DFT results

At the r2SCAN molecular dynamics level, the recoil ejection of GeO from the surface of initially clean Ge(100)-p(2×2) (asymmetric dimers) with 1.6 O/nm² added (outward-normal kick to the whole GeO group incl. shared ligands, 3 Ge-Ge, 1 Ge-O and 1 O-Ge bonds to the surface, Ge 0.82 Å below the highest atom, 1.28 nm² cell, 0 K, single trajectory at 6.565 eV recoil) shows a maximum magnitude of the restoring force acting on the outgoing GeO of 3.89 eV/Å, a vertical displacement of GeO at maximum force of 0.620 Å, an emission angle θ with respect to the surface normal as the GeO comes clear of 35 °, a lateral KE of the ejected GeO as it comes clear of 0.15 eV, a kinetic energy of the GeO group about its centre of mass as it comes free of 0.25 eV and an instantaneous kinetic energy of the substrate atoms as the GeO breaks clear of 0.47 eV.